HSE06 run on rhombohedral tetrapotassium cadmium hexachloride (K₄CdCl₆) (R3̄c, rhombohedral), neutral missing K atom (8-fold site), 44-atom cell finished: net spin moment of the cell = 1 μB, largest spin moment on one atom = 0.112 μB